PBEsol gives MgCd4S5 (I-4) a bulk modulus B of 60 GPa.

HSE06 gives ScNbFe4 (F-43m, No. 216) a frequency of the lowest Γ-point optical mode (negative values denote imaginary frequencies) of 154.8 cm-1.

PBEsol gives wurtzite magnesium selenide (P63mc, No. 186) (under biaxial strain of -1.5% in the (10-10) plane) a volume per atom of 26 Å^3/atom.

SevenNet-0 (machine-learned potential) predicts that ScNaTe2 (R3m) has a C44 of 1.87 GPa and a Poisson's ratio (Hill) of 0.389.

revTPSS gives TiAl3-type TaPd3 (under biaxial strain of -1.5% in the (001) plane) a N(E) within ~0.2 eV of EF of 0.342 states/eV per atom, an average vF of 5.450 10⁵ m/s, an E_strained − E_unstrained of 8.149 meV/atom and a mean biaxial stress (tension positive) of -5.871 GPa.

r2SCAN gives Zr3TiO8 (P-43m) a volume per atom of 11 Å^3/atom.

r2SCAN gives δ-Pd2Al3 (at a pressure of 4.5 GPa) a relative change in volume ΔV/V0 of -2.934 %.

LDA gives MgLu3O (Pm-3m, No. 221) (remark: without LO-TO splitting) a highest-frequency Γ mode without LO–TO splitting of 405 cm-1.

BEEF-vdW gives Lu2PbI2 (R-3m, No. 166) a formation energy of -1.0 eV/atom.

rev-vdW-DF2 gives BiSnSbTe4 (R3m) a volume per atom of 33 Å^3/atom.

HSE06+D3(BJ) gives Ge3Ga3Sb3Se2S (P31m, No. 157) a bulk modulus B of 36 GPa.

optB88-vdW predicts that CsGaSe2 (C2/c, No. 15) has a formation energy of -1.0 eV/atom.

WC gives CaMg2Pt3 (P4/mmm, No. 123) a N(E) within ~0.2 eV of EF of 0.312 states/eV per atom.

r2SCAN gives Li2GaRhO4 (P2/m, No. 10) a formation energy of -1.8 eV/atom.

rev-vdW-DF2 gives keutschite (AgCu2AsS4) a frequency of the lowest Γ-point optical mode (negative values denote imaginary frequencies) of 28.49 cm-1.

PBEsol gives ZnCo3N (Pm-3m) a magnetization M of 0.5 μB per atom.